r2SCAN gives chalcopyrite CdGeAs2 [I-42d] an electron-phonon coupling λ with 0.1 holes per atom in r2SCAN of 0.52, a logarithmic mean energy of the phonons that couple with 0.1 holes per atom in r2SCAN of 10.7 meV, a superconducting temperature by anisotropic theory with 0.1 holes per atom in r2SCAN of 1.7 K and a superconducting temperature with 0.1 holes per atom in r2SCAN of 1.5 K.

r2SCAN gives ordered Ga0.875Al0.125As [F-43m, no. 216] an electron-phonon coupling λ with 0.1 holes per atom in r2SCAN of 0.32, a logarithmic mean energy of the phonons that couple with 0.1 holes per atom in r2SCAN of 17.0 meV, a superconducting temperature by anisotropic theory with 0.1 holes per atom in r2SCAN of 0.1 K and a superconducting temperature with 0.1 holes per atom in r2SCAN of 0.1 K.

r2SCAN gives Au2BeSiTe4 [I-4, no. 82] an electron-phonon coupling λ with 0.1 holes per atom in r2SCAN of 0.64, a logarithmic mean energy of the phonons that couple with 0.1 holes per atom in r2SCAN of 6.6 meV, a superconducting temperature by anisotropic theory with 0.1 holes per atom in r2SCAN of 1.9 K and a superconducting temperature with 0.1 holes per atom in r2SCAN of 1.7 K.

r2SCAN predicts that ZnGaPS [R3m] has an electron-phonon coupling λ with 0.1 holes per atom in r2SCAN of 0.32, a logarithmic mean energy of the phonons that couple with 0.1 holes per atom in r2SCAN of 18.3 meV, a superconducting temperature by anisotropic theory with 0.1 holes per atom in r2SCAN of 0.2 K and a superconducting temperature with 0.1 holes per atom in r2SCAN of 0.2 K.

r2SCAN gives SnZnGeAsP [P1, no. 1] an electron-phonon coupling λ with 0.1 holes per atom in r2SCAN of 0.30, a logarithmic mean energy of the phonons that couple with 0.1 holes per atom in r2SCAN of 13.2 meV, a superconducting temperature by anisotropic theory with 0.1 holes per atom in r2SCAN of 0.0 K and a superconducting temperature with 0.1 holes per atom in r2SCAN of 0.0 K.

r2SCAN gives Ga2SiSe [I-42d, no. 122] an electron-phonon coupling λ with 0.1 holes per atom in r2SCAN of 0.66, a logarithmic mean energy of the phonons that couple with 0.1 holes per atom in r2SCAN of 14.9 meV, a superconducting temperature by anisotropic theory with 0.1 holes per atom in r2SCAN of 4.4 K and a superconducting temperature with 0.1 holes per atom in r2SCAN of 4.5 K.

r2SCAN gives Cu2AgPSe4 [I-42m, no. 121] an electron-phonon coupling λ with 0.1 holes per atom in r2SCAN of 0.44, a logarithmic mean energy of the phonons that couple with 0.1 holes per atom in r2SCAN of 11.7 meV, a superconducting temperature by anisotropic theory with 0.1 holes per atom in r2SCAN of 0.8 K and a superconducting temperature with 0.1 holes per atom in r2SCAN of 0.8 K.

r2SCAN predicts that InAl2P3 [Cc] has an electron-phonon coupling λ with 0.1 holes per atom in r2SCAN of 0.38, a logarithmic mean energy of the phonons that couple with 0.1 holes per atom in r2SCAN of 19.2 meV, a superconducting temperature by anisotropic theory with 0.1 holes per atom in r2SCAN of 0.5 K and a superconducting temperature with 0.1 holes per atom in r2SCAN of 0.5 K.

r2SCAN gives stannite-type SnZnAg2S4 an electron-phonon coupling λ with 0.1 holes per atom in r2SCAN of 0.42, a logarithmic mean energy of the phonons that couple with 0.1 holes per atom in r2SCAN of 12.7 meV, a superconducting temperature by anisotropic theory with 0.1 holes per atom in r2SCAN of 0.6 K and a superconducting temperature with 0.1 holes per atom in r2SCAN of 0.6 K.

r2SCAN gives Mg2CdTe3 [Cc] an electron-phonon coupling λ with 0.1 holes per atom in r2SCAN of 0.49, a logarithmic mean energy of the phonons that couple with 0.1 holes per atom in r2SCAN of 4.8 meV, a superconducting temperature by anisotropic theory with 0.1 holes per atom in r2SCAN of 0.4 K and a superconducting temperature with 0.1 holes per atom in r2SCAN of 0.4 K.

r2SCAN gives CuBiS [Pnma, no. 62] an electron-phonon coupling λ with 0.1 holes per atom in r2SCAN of 0.85, a logarithmic mean energy of the phonons that couple with 0.1 holes per atom in r2SCAN of 3.7 meV, a superconducting temperature by anisotropic theory with 0.1 holes per atom in r2SCAN of 2.3 K and a superconducting temperature with 0.1 holes per atom in r2SCAN of 2.0 K.

r2SCAN gives AgCNTe [R3m] an electron-phonon coupling λ with 0.1 holes per atom in r2SCAN of 0.31, a logarithmic mean energy of the phonons that couple with 0.1 holes per atom in r2SCAN of 4.5 meV, a superconducting temperature by anisotropic theory with 0.1 holes per atom in r2SCAN of 0.0 K and a superconducting temperature with 0.1 holes per atom in r2SCAN of 0.0 K.